crystal & space group & case & theory & remark & result \\
\hline
beta-N4Si3 & P6_3/m & B_Si–P_Si center, charge +1, spin 1/2, about C1 symmetry, nucleus: Si with 4 N at 1.71 to 1.82 Å, 1.82 Å from the atom with the most spin & r2SCAN on HSE06 geometries & - & net spin on the atom (in its Voronoi cell) -0.002 electrons \\
methyl-terminated amorphous SiO2 with residual OH (2.8 Si-CH3 and 1.4 OH per nm²), a model of SiOCH & - & reaction AsH3 → AsH2* + H* (with the H going to the surface's O, opening one of the surface's Si-O bonds), lateral cell area: 1.45 nm² & r2SCAN+rVV10 & one patch of a glass that a learned potential made; the slab may have a lower form & Bader charge of the reacting Si atom at the transition state 3.17 e; Bader charge of the reacting O atom at the transition state -1.56 e; Bader charge of the reacting As atom at the transition state 0.07 e; Bader charge of the reacting H atom at the transition state 0.54 e \\
gaseous NbOBr2⁻ & - & triplet, anion of: dibromooxoniobium & ωB97M-V//ωB97X-D3(BJ) & the singlet is spin-contaminated, so the true gap may differ much & electronic energy of the singlet relative to the triplet 0.17 eV \\
famatinite (Cu3S4Sb) & - & DFT-r2SCAN optimised crystal structure & LAK + Boltzmann transport with a constant relaxation time & the same calculation in r2SCAN missed its lab check on Hall coefficients for a constant mean free path; its Fermi surface is small, so slight doping could change this greatly; it has a gap, or nearly one, in some functional, so may be no metal; the mean Hall coefficient's sign depends on the scattering that is assumed & ordinary weak-field Hall coefficient at 295 K (negative if electron-like) (field along a) -115 ×10⁻¹⁰ m³/C; ordinary weak-field Hall coefficient at 295 K (negative if electron-like) (field along c) -191 ×10⁻¹⁰ m³/C; ordinary weak-field Hall coefficient at 295 K (negative if electron-like) (averaged over directions) -141 ×10⁻¹⁰ m³/C \\
gas-phase dissociation RuEt(CO)2 → Ru(CO)2 + C2H5 & - & - & CCSD(T)//ωB97X-D3(BJ) & not checked against measurements & bond dissociation energy at 0 K 2.49 eV \\
TS for the homogeneous vapor-phase exchange of ligands that converts VOCl3 and BH3 into VH(O)Cl2 and BH2Cl & - & reaction step 1 of 2 on the singlet potential energy surface & ωB97X-D3(BJ) & - & V-Cl distance (bond that the reaction breaks) 2.25 Å; V-Cl Mayer bond order (bond that the reaction breaks) 0.76; B-H distance (bond that the reaction breaks) 1.24 Å; B-H Mayer bond order (bond that the reaction breaks) 0.68; V-H distance (bond that the reaction forms) 1.99 Å; V-H Mayer bond order (bond that the reaction forms) 0.27 \\
Si–H bond scission by HF(aq) in the Si(SiH3)(SnH3)(OH)–H cluster model of SiGeSn & - & explicit solvation by 3 further H2O, 1 mol dm⁻³ etchant, by an associative mechanism & ωB97M-V/SMD//B3LYP-D4 & this method missed its lab check & Gibbs energy barrier at 25 °C (largest rise from the reactants or any minimum reached first) 67.4 kJ/mol; log10 of the Eyring rate per bond in s⁻¹ (25 °C, 1 mol/L of etchant) 1.0; log10 of the second-order Eyring rate constant per bond in L mol⁻¹ s⁻¹ (25 °C, dilute limit) 1.0 \\
the gas-phase dissociative ionization e⁻ + HNiPr2 → NiPr2⁺ (rearranged) + H + 2 e⁻ & - & parent molecule: diisopropylamine & r2SCAN-D4//ωB97X-D3(BJ) & - & thermochemical threshold energy at 0 K 8.99 eV \\
otherwise H-covered Si(110) & - & reaction Si2H6(g) → Si2H5* + H* (dissociative adsorption) at two bonded surface atoms (bare Ge and bare Ge), 1.25 nm² cell & HSE06-D3(BJ)//r2SCAN+rVV10 with a ωB97M-V cluster correction & r2SCAN+rVV10 missed its lab check on barriers & activation barrier (from the adsorbed state) 0.77 eV; transition-state energy (relative to the separated reactants) 0.27 eV; reverse barrier 2.18 eV; overall barrier (largest rise from any state to a later one) 0.77 eV \\
bare Mo(110) versus hydroxylated monoclinic ZrO2(-111), with 4.5 bridging OH per nm² & - & initial uptake of MoO2Br2 with no inhibitor, precursor at 10 Pa & transition-state theory on optB88-vdW//r2SCAN+rVV10 (no better than guessing on published processes) & r2SCAN+rVV10 missed its lab check on sticking probabilities; first steps on ideal surfaces, not a film's selectivity; this approach missed its lab check on selectivity; uptake on Mo(110) may be too high; uptake on ZrO2 may be too high & log10 of the uptake rate on Mo(110) over that on ZrO2 (250 °C) 0.0; log10 of the uptake rate on Mo(110) over that on ZrO2 (400 °C) 0.0; log10 of the uptake rate on Mo(110) over that on ZrO2 (550 °C) 0.0 \\
Cu2O & Pn-3m & Si_i center & G0W0@r2SCAN + r2SCAN relaxation energies & a lower state may be missing; spin-orbit coupling matters here, and is left out; the carriers probably lie mostly on the host's atoms; not converged with the cell's size; not checked against measurements & transition level above valence band (0/-1) 1.18 eV \\
isolated slab with 6 metal-atom layers built from bulk P21/c Hf0.5Zr0.5O2 in the (001) orientation & - & cations ordered in alternating Hf and Zr planes, 2 HCl per surface, in-plane cell area 27 Å² & HSE06 on r2SCAN+rVV10 geometries & not checked against measurements; sensitive to the arrangement of H; the k-mesh can miss a band edge & ionisation energy (face with the higher vacuum level) 8.76 eV; ionisation energy (face with the lower vacuum level) 8.59 eV; electron affinity (face with the higher vacuum level) 4.31 eV; electron affinity (face with the lower vacuum level) 4.14 eV; calculated band gap (counting any surface states) 4.45 eV \\
amorphous In-Ga oxide (In:Ga = 1:1) & - & In atom (bonded to 5 O; 3.80 Å from the defect) at an O vacancy holding one H (charge +1; as H on metal; the missing O was bonded to 1 In and 3 Ga; nearest metals Ga at 1.8 Å, In at 2.0 Å, Ga at 2.5 Å, Ga at 2.7 Å and Ga at 3.0 Å) & LAK on r2SCAN geometries & such values missed their lab check, which had only other elements; a learned potential made the glass & quadrupole coupling C_Q of ¹¹⁵In -299 MHz \\
N on O's site in a stack of monoclinic HfO2(010) between TiN(001) electrodes with 7.5 more O per nm² & - & 10.0 Å from the electrode's outer plane at interface 1, in the monoclinic HfO2, at a site bonded to 3 Hf, 9.4×10¹³ per cm² & LAK & one site in one model & charge state at the electrode's Fermi level -1 e; number of Bader electrons that the electrode gains from the defect -0.36; Bader charge of the N atom -1.72 e \\
wurtzite GaN with Y on 33.3% of the cation sites & - & (0001) film at +2% biaxial strain, one quasi-random Ga32Y16N48 cell & DFT (r2SCAN) & not checked against measurements & lattice constant a 3.473 Å; lattice constant c 5.204 Å \\
the reaction Mo(C6H6)2* → Mo(C6H6)* + C6H6* on Mo(321) & - & - & harmonic transition-state theory on r2SCAN+rVV10//rev-vdW-DF2 & the same calculation in rev-vdW-DF2 missed its lab check on barriers; DFT didn't follow the whole path & log10 of the forward rate constant in s⁻¹ (200 °C) 9.9; log10 of the forward rate constant in s⁻¹ (300 °C) 10.3; log10 of the forward rate constant in s⁻¹ (400 °C) 10.5; log10 of the backward rate constant in s⁻¹ (300 °C, per site at unit coverages) -0.9; log10 of the reaction probability per collision from the gas (300 °C) 0.0 \\